DFT results

When ScAlO3 (scandium orthoaluminate) (#146) (-0.5% biaxial strain parallel to (0001)) is calculated with DFT (PBEsol) (remark: doubtful: the k-points may have missed a band edge, or a crossing of bands), the average electron effective mass is 2.63 m_0.